DFT results

Mn<sub>2</sub>PtNi<sub>5</sub> in P4/mmm, point defect Cu<sub>Ni</sub> (next to 4 Mn and 8 Ni), doped with 5% copper; DFT-PBEsol; density of states within about 0.4 eV of the Fermi level 1.083 states/eV per atom; spin polarisation near the Fermi level 16.97 %; net spin moment of the cell 36.72 μB; largest spin moment on one atom 3.242 μB
rock salt LuBi; DFT-PBEsol; density of states within about 0.4 eV of the Fermi level 0.169 states/eV per atom
LiAu<sub>3</sub> in Fmmm; revTPSS; density of states within about 0.4 eV of the Fermi level 0.226 states/eV per atom
In<sub>2</sub>NP in P3m1, neutral point defect P<sub>In</sub> (next to 3 N and 1 P), periodic cell with 36 atoms; DFT-PBEsol; density of states within about 0.4 eV of the Fermi level 0.167 states/eV per atom
Li<sub>2</sub>PtOsO<sub>6</sub> in R-3, point defect Nb<sub>Os</sub>, substituted fraction x = 1/4; DFT-PBE; density of states within about 0.4 eV of the Fermi level 0.369 states/eV per atom
PtMoSe3Te in P3m1, neutral Mo vacancy, 24-atom cell; SCAN; density of states within about 0.4 eV of the Fermi level 0.666 states/eV per atom
Al3S4 in I41/amd; DFT-PBE; density of states within about 0.4 eV of the Fermi level 0.230 states/eV per atom
Sn<sub>2</sub>SiGe<sub>3</sub> in P3m1, point defect Sb<sub>Ge</sub> (next to 1 Si and 3 Sn), substituted fraction x = 1/12; DFT-PBE; density of states within about 0.4 eV of the Fermi level 0.157 states/eV per atom
Sn<sub>3</sub>PtTe<sub>8</sub> in P-3m1; DFT (r2SCAN); density of states within about 0.4 eV of the Fermi level 0.470 states/eV per atom
SbAs<sub>7</sub> in Pm; PBE+D3(BJ); density of states within about 0.4 eV of the Fermi level 0.165 states/eV per atom
CoNi<sub>2</sub>S<sub>4</sub> in Fddd, point defect Bi<sub>Co</sub>, substituted fraction x = 1/4; RPBE; density of states within about 0.4 eV of the Fermi level 0.593 states/eV per atom
Hf<sub>5</sub>Zr<sub>2</sub>NbN<sub>8</sub> in Pm, point defect O<sub>N</sub> (site 4 of 8), doped with 12.5% oxygen; DFT-PBEsol; density of states within about 0.4 eV of the Fermi level 0.308 states/eV per atom